Computed values

Formula	Functional	Remark	Reaction energy E_rxn, non-interacting separate adsorbates [eV]
CH3OH(ads) → CH2OH(ads) + H(ads) on the Rh(100) surface	r2SCAN+rVV10//rev-vdW-DF2	not checked against measurements	-0.34